DFT results

Task: estimate the r2SCAN+rVV10 result for the reaction [C4H12NSi]* + Mo(NtBu)2(NMe2)2 → NMe2* + [C4H12NSi]Mo(NtBu)2(NMe2)* (Mo(NtBu)2(NMe2)2 = bis(tert-butylimido)bis(dimethylamido)molybdenum) at a full inhibitor layer of bis(dimethylamino)dimethylsilane (bound by SiMe2(NMe2)2 → SiC4H12N* + C2H6N*; 1.1 per nm²) on clean TiN(100) (A = 1.78 nm² per cell) (remark: its electronic state is in doubt).
Answer: smaller reactive Mo-N separation at the transition state 2.86 Å, larger reactive Mo-N separation at the transition state 3.72 Å and dTS(N–Ti), reacting atoms 2.35 Å

Task: estimate the r2SCAN+rVV10 result for the reaction [C4H12NSi]* + Mo(CO)6 → [C4H12NSi]Mo(CO)5* + CO at a full inhibitor layer of bis(dimethylamino)dimethylsilane (bound by SiMe2(NMe2)2 + H* → SiC4H12N* + C2H7N; 1.8 per nm²), less one molecule per cell, on amorphous Al2O3 with 7.2 OH per nm² (1.11 nm² cell) (remark: one patch of a glass that a learned potential made; the slab has a lower form).
Answer: dTS(Mo–N), reacting atoms 3.00 Å and dTS(Mo–C), reacting atoms 2.80 Å

Task: estimate the r2SCAN+rVV10 result for the reaction [C6H6N]* + MoO2Cl2 → Cl* + [C6H6N]MoO2Cl at a full inhibitor layer of aniline (bound by aniline + OH* → C6H6N* + H2O; 4.2 per nm²) on amorphous HfO2 with 6.7×10¹⁴ OH/cm² (A = 1.19 nm² per cell) (remark: an unconfirmed saddle; one patch of a glass that a learned potential made).
Answer: dTS(Mo–N), reacting atoms 2.18 Å, dTS(Cl–Hf), reacting atoms 3.34 Å, dTS(Mo–Cl), reacting atoms 2.39 Å and dTS(N–Hf), reacting atoms 2.46 Å